Simulation summary

* isolated W adatom at the A step of stepped Cu(111) (square microfacet): transition-state theory on RPBE with r2SCAN+rVV10's prefactor (remark: the same calculation in r2SCAN+rVV10 missed its lab check on barriers; the adatom is metastable, as it's lower once it enters or rearranges the surface; only a scale, as the barrier is under 3 kT) intralayer hop rate per path on the terrace, 25 °C 6.8e+10 s⁻¹, intralayer hop rate per path on the terrace, 100 °C 1.2e+11 s⁻¹, intralayer hop rate per path on the terrace, 250 °C 2.3e+11 s⁻¹, intralayer hop rate per path on the terrace, 400 °C 3.3e+11 s⁻¹
* amorphous In-Ga-Zn-O (In:Ga:Zn = 2:3:1), Zn atom (bonded to 5 O; to 4 O without the defect; 2.58 Å from the defect) at an O vacancy (charge +2; the missing O was bonded to 2 In, 1 Ga and 1 Zn; nearest metals In at 2.1 Å, Ga at 2.2 Å, In at 2.3 Å, Zn at 2.6 Å and In at 3.2 Å): HSE06 on r2SCAN geometries (remark: such values missed their lab check; a learned potential made the glass) ⁶⁷Zn quadrupole coupling constant (C_Q) 14.4 MHz
* (101) surface of α-cristobalite SiO2 with 4.9 Q³ silanols per nm², reaction Y-O-H* + GaMe3 → Y-O-GaMe2* + CH4 (next cycle's ligand exchange; following O-H* + YCp3 → O-Y(C5H5)2* + CpH and then O-Y(C5H5)2* + H2O → O-Y(C5H5)(OH)* + CpH and then O-Y(C5H5)(OH)* + H2O → O-Y(OH)2* + CpH; the grafted Y is bonded to three O and one OH of the surface), cell area 1.63 nm²: HSE06-D3(BJ)//r2SCAN+rVV10 (remark: r2SCAN+rVV10 missed its lab check on barriers; a surface group had already gained or lost an atom, unlike in the equation; the starting fragment isn't quite the equation's) reaction barrier with respect to the adsorbed initial state 1.42 eV, transition-state energy relative to the separated reactants 0.02 eV, reverse activation energy relative to the adsorbed products 1.60 eV
* reaction Rh(C2H4)2(acac)* → Rh(CH3C(O)CHC(CH2)O)(C2H4)2* + H* on Rh(111) precovered with 10.2 O per nm², 1.57 nm² cell, acac: acetylacetonate: harmonic transition-state theory on RPBE//rev-vdW-DF2 (remark: includes a transfer of charge that depends on the cell, and is probably overstated; may be too fast, as any rise to the separated fragments isn't counted; the reactant is unbound in this method, so this means little) log10 of the rate constant of the forward reaction in s⁻¹ at 200 °C -3.0, log10 of the rate constant of the forward reaction in s⁻¹ at 300 °C -0.3, log10 of the rate constant of the forward reaction in s⁻¹ at 400 °C 1.6
* [Au(C2HO4)(H2O)] in water, linear, singlet, ligand bound by 1 carboxyl O, protonated at carboxyl O; ligand, in any protonation state: oxalate: B3LYP-D4/C-PCM with no outer waters maximum harmonic vibrational wavenumber 3776 1/cm
* Si2N2O, recoiling Si atom, sinoite structure, axes c < b < a, bonded to 3 N and 1 O, 200-atom cell at 0 K, kicked about 3° off [100], 59° from pointing at a bonded neighbour, on a line that passes 1.5 Å from the N atom 0.9 Å ahead, one trajectory after a recoil of 51.4 eV: r2SCAN molecular dynamics minimum O–Si distance reached in the cell 1.25 Å, closest approach between any two silicon atoms in the cell 1.55 Å
* ZrBr2* → ZrBr* + Br* step on Al-terminated D0₂₃-ZrAl3(110): harmonic transition-state theory on RPBE//rev-vdW-DF2 (remark: the saddle has no imaginary mode on a rigid slab) log10 of the rate constant of the forward reaction in s⁻¹ at 200 °C 6.6, log10 of the rate constant of the forward reaction in s⁻¹ at 300 °C 7.5, log10 of the rate constant of the forward reaction in s⁻¹ at 400 °C 8.2, log10(k_rev/s⁻¹) at 300 °C, per site at unit coverages 7.5
* TS2 (Y(OH)F(H2O)-OY(OH)2(H2O) + HF, Y–O cleavage, Y2O3 cluster model, aq.), 3 further explicit waters, etchant at 1 mol/L, a path on which the metal first binds the new group; at this point: Y-O breaks: ωB97M-V/SMD//B3LYP-D4 Y-O Wiberg bond order (bond to the leaving group) 0.08, IAO net charge q(Y) of the central atom 1.54 e, IAO charge q(O) of the leaving atom -0.85 e
* silicon, Se substitutional adjacent to a Pt substitutional, total magnetic moment 1 μB for q = +1 and 2 μB for q = 0: HISS (remark: the spin is unsure; from an extrapolated curve; such barriers missed their lab check, and real ones can be far lower) classical electron capture barrier at charge +1 from the configuration coordinate diagram 0.46 eV, height of the crossing point above the initial-state minimum in the configuration coordinate diagram, hole capture at q = 0 0.83 eV
* tetragonal tungsten disilicide (#139), vacancy-assisted Zr migration, W-site substitutional–vacancy pair, vacancy also on the W site: optB86b-vdW on r2SCAN geometries (remark: not checked against measurements; an upper bound; activation energies built on it missed their lab check) in-plane migration barrier, (001) plane 6.53 eV, upper bound on the migration barrier for three-dimensional diffusion 9.18 eV, highest saddle-point energy for solute jumps, relative to the most stable solute–vacancy pair 4.55 eV
* clean Ti(0001), C atom (in C6H5CoO; bonded to H, 2 C and Co; one of 4 alike) of the adsorbed product of the step CoCp(CO)2 → Co(C5H5)(CO)* + CO*, coverage 0.84 × 10¹⁴ cm⁻²: PBEsol ΔSCF on r2SCAN+rVV10 geometries (remark: its lab check passed, but had no case like this; the product may have lower forms) C 1s BE (vs. E_F, one-point calibration to experiment) 284.61 eV
* cyclo[C(CH)CCCCH(O)]_ad → CHC(C)CH(O)CC_ad on the (100) surface of Ir: rev-vdW-DF2 (remark: not checked against measurements) Δ_rE for separately adsorbed species -0.21 eV
* aluminum nitride, Zn dopant on an Al site adjacent to a Ti dopant on an Al site, charge +1, spin 1/2, about Cs symmetry, nucleus: N with 3 Al at 1.90 to 1.91 Å and 1 Zn at 2.21 Å, with the most spin: DFT-HSE06 a_iso(¹⁴N) 16.9 MHz, nitrogen-14 anisotropic hyperfine parameter (A∥ − a)/2 29.1 MHz, quadrupolar coupling constant C_Q for nitrogen-14 5.44 MHz, quadrupole asymmetry parameter 0.01, atomic spin population (Voronoi partitioning) 0.610 electrons, s-orbital spin population in the atom's PAW sphere 0.014 electrons
* monolayer H-MoTe2 on a polar CuBiP2S6 monolayer, √3×√3 on 1×1 cells, rotated by 30°, the polar layer strained to fit, the polar layer's dipole towards H-MoTe2, which lies on its side with the Cu: r2SCAN+rVV10 (remark: not checked against measurements) valence band maximum relative to the vacuum above, at Γ in the supercell's folded zone -5.080 eV, share of the VBM partial charge density in layer 1 from the bottom 0.00 %, share of the VBM partial charge density in layer 2 from the bottom 100 %, lowest conduction band energy (at Γ of the folded supercell zone) minus the top vacuum energy -3.889 eV, CBM weight on layer 1 from the bottom 0.00 %, CBM weight on layer 2 from the bottom 100 %
* hydroxylated monoclinic ZrO2(001) surface bearing 7.5 bridging OH/nm², after 3.7 OH/nm² were substituted by Br, 1.07 nm² supercell: HSE06//r2SCAN+rVV10 E_vac(modified) − E_vac(unmodified), each relative to the potential deep in the slab 0.91 eV
* Pd monomer on bare GaAs(110): DFT-PBEsol (remark: the same calculation in r2SCAN+rVV10 missed its lab check on barriers; it lies within the top layers, so is no ordinary adatom) ΔE_hop, easy direction 0.535 eV
* charge-compensated La/Ti co-doped polar orthorhombic Hf0.5Zr0.5O2 (Pca2_1) with La on 12.5% and Ti on 6.25% of cation sites and vacancies on 3.12% of O sites, no applied stress, one SQS realization with cell contents Hf13Zr13La4Ti2O62: DFT (LDA) (remark: not checked against measurements; the polar phase is strongly distorted) average high-frequency dielectric constant ε_∞ 5.32
* cubic ordered Ga0.75Al0.25P (#215), Zn interstitial, ordered alloy: DFT-r2SCAN Bader charge of the Zn atom in charge state +2 0.72 e
* (0001) surface of β-Si3N4 bearing 6.0 NH2 and 6.0 NH per square nanometer, band of the symmetric N-H stretch of NH2 bonded to Si (one mode per cell) at the reacting site after the step N-H* + Hf(NEtMe)4 → N-Hf(NEtMe)3* + HNEtMe, 1.5 nm² surface cell: DFT-PBEsol (remark: such values missed their lab check in r2SCAN+rVV10; the product may have lower forms) vibrational frequency in the harmonic approximation 3392 1/cm
* gallium nitride, Sc dopant on a Ga site adjacent to a Fe dopant on a Ga site, charge 0, spin 5/2, about C1 symmetry, nucleus: Ga with 4 N at 1.94 to 1.95 Å, 3.21 Å from the atom with the most spin: PBEsol on HSE06 geometries atomic spin population (Voronoi partitioning) 0.014 electrons
* pristine (001) facet of m-HfO2, N atom (bonded to N) of intact adsorbed N2, coverage 0.95 × 10¹⁴ cm⁻²: r2SCAN ΔSCF on r2SCAN+rVV10 geometries (remark: not checked against measurements; the surface is metastable, as it has a lower form) nitrogen 1s binding energy shift excluding final-state relaxation (measured from N bonded to one neighbouring N in N2 vapour) 1.40 eV
* layered hexagonal AlN co-doped with 16.7 cat% Ga and 16.7 cat% Y, held flat, no applied stress, one SQS realization with cell contents Al32Ga8Y8N48: r2SCAN+rVV10 (remark: the same calculation in HSE06 missed its lab check) theoretical electronic band gap (counting any defect levels) 2.53 eV
* the reaction SiFI2* → SiFI* + I* on Co/Si-terminated CoSi2(110): RPBE//rev-vdW-DF2 activation energy (E_a) relative to the adsorbed reactant state 0.04 eV
* amorphous indium gallium oxide with an atomic In:Ga ratio of 1:2, 108 O atoms, quenched sample no. 4, free of defects: r2SCAN with semicore states (remark: such values missed their lab check; a learned potential made the glass) avg. ¹⁷O QCC magnitude (C_Q, all sites) 4.51 MHz, average absolute nuclear quadrupole coupling constant (C_Q) of ¹⁷O for the 79 sites with 3-fold metal coordination 5.16 MHz, average absolute nuclear quadrupole coupling constant (C_Q) of ¹⁷O for the 27 sites with 4-fold metal coordination 2.51 MHz
* wurtzite-type GaN with beryllium substituted on 25% and zirconium on 25% of the cation sites, no applied stress, one SQS realization with cell contents Ga24Be12Zr12N48: DFT-HSE06 (remark: this method missed its lab check) theoretical electronic band gap (counting any defect levels) 3.29 eV
* amorphous gallium zinc oxide with an atomic Ga:Zn ratio of 1:1, Zn atom (bonded to 4 O; 3.50 Å from the defect) at an O vacancy holding two H (charge 0; as two H on metals; the missing O was bonded to 2 Ga and 1 Zn; nearest metals Ga at 1.8 Å, Ga at 1.9 Å, Zn at 2.4 Å, Zn at 2.6 Å and Ga at 3.4 Å): DFT-r2SCAN (remark: such values missed their lab check; a learned potential made the glass; includes a lasting rearrangement of the glass) ⁶⁷Zn quadrupole coupling constant (C_Q) 14.0 MHz, η (EFG) 0.56
* TaBr5 adsorbed on the Si-terminated TaSi2(10-12) surface pre-covered by 7.9 Cl nm⁻², supercell area of 1.53 nm²: optB88-vdW//rev-vdW-DF2 (remark: the same calculation in rev-vdW-DF2 missed its lab check on clean surfaces; the surface itself rearranges; the layer rearranges into a lower form than its reference; may include a further rebuilding of the surface) energy of adsorption (negative = exothermic) -0.66 eV
* heavily doped InGaZnO4 (R3m) in which 1.4×10²¹ manganese atoms per cm³ replace 11.1% of the indium atoms, Ga and Zn ordered into separate layers, periodic impurities in the neutral charge state, lattice vectors from r2SCAN before doping, SOC off: TASK on r2SCAN geometries (remark: not checked against measurements) CB velocity ratio (doped/undoped, corrected for zone folding, at the E_F expected for 1 e⁻ per dopant) 0.96, conduction-band spectral weight after unfolding, at the energy one electron per impurity atom would reach 94 %, relative Mn weight in conduction-band states at the one-electron-per-dopant filling level 2.8 %, conduction-band character from the original atom on the dopant site before substitution, at the one-electron-per-dopant Fermi level 2.8 %
* aqueous cleavage of the Si-Si bond of SiH-Si at a corner of a ten-atom cage cut from silicon and capped with H, as on a (111) face (a cluster model of silicon) by acid hydrolysis with H3O⁺, 3 extra explicit H2O, [etchant] = 1 M, direct route, no adduct: r2SCAN-D4/SMD//B3LYP-D4 (remark: this method missed its lab check; probably too high, as the hydronium must stay beside the bond) Gibbs free energy of activation ΔG‡ at 25 °C for the greatest climb from the reactants or any previously reached minimum 190.9 kJ/mol, per-bond log10 TST rate (rate in s⁻¹) for 1 M etchant at T = 25 °C -20.6
* CF4 on hydroxylated wz-ZnO(0001) with 5.6 nm⁻² bridging OH, adsorbed without dissociation, 0.92/nm²: RPBE-D3//r2SCAN+rVV10 (remark: not checked against measurements; the slab has an unscreened polarization field) adsorption energy, defined as E(adsorbate/surface) − E(surface) − E(free adsorbate) -0.15 eV
* amorphous indium gallium oxide with an atomic In:Ga ratio of 1:5, Ga atom (bonded to 4 O; 2.92 Å from the defect) at an O vacancy holding one H (charge -1; as H on metal; the missing O was bonded to 3 Ga; nearest metals Ga at 1.8 Å, Ga at 1.8 Å, Ga at 2.0 Å, Ga at 3.3 Å and Ga at 3.6 Å): DFT-r2SCAN (remark: such values missed their lab check; a learned potential made the glass; metals trap two of the electrons, and in HSE06 such forms are almost never as stable as charge +1) ⁷¹Ga QCC (C_Q) -25.6 MHz, η (EFG) 0.73
* F loss from MoF5* to give MoF4* and F* on the Si-terminated (112) facet of tetragonal-phase MoSi2 already carrying 19.4 Mo adatoms per nm², supercell area of 1.24 nm²: RPBE//rev-vdW-DF2 (remark: the surface itself rearranges; the barrier may be far too high, as the top wasn't joined to the reactant; no saddle, as the path falls straight to the products; further bonds break past the saddle) barrier along the proposed path, relative to the gas-phase reactant -3.94 eV